Task: estimate the r2SCAN+rVV10 result for the reaction O-H* + CoCp2 → O-Co(C5H5)* + CpH (CoCp2 = bis(cyclopentadienyl)cobalt) at a full inhibitor layer of bis(dimethylamino)dimethylsilane (bound by SiMe2(NMe2)2 + H* → SiC4H12N* + C2H7N; 2.1 per nm²) on amorphous SiO2 with 4.1 OH per nm² (1.45 nm² cell) (remark: one patch of a glass that a learned potential made; the slab has a lower form).
Answer: reacting H-C distance at the transition state 1.37 Å, reacting Co-O distance at the transition state 2.09 Å, reacting O-H distance at the transition state 1.22 Å, reacting Co-C distance at the transition state, shortest of 5 2.17 Å and reacting cobalt–carbon distance at the transition state, longest of 5 3.17 Å